First-principles data

Compound & Case & Functional & Remark & Solution energy (taking up monoclinic HfO2 and giving off monoclinic ZrO2) [eV per Hf] & Magnitude of the doping-induced change in the vacuum-level step [eV] \\
\hline
freestanding (101)-oriented tetragonal ZrO₂ (P42/nmc) thin film with a thickness of 6 cation layers & bare surfaces, (hkl) referred to 3.6 × 3.6 × 5.2 Å, 1 Hf-for-Zr substitution per 45 Å² cell, dopants in the middle layers & PBEsol on r2SCAN+rVV10 geometries & not checked against measurements & 0.062 & 0.00 \\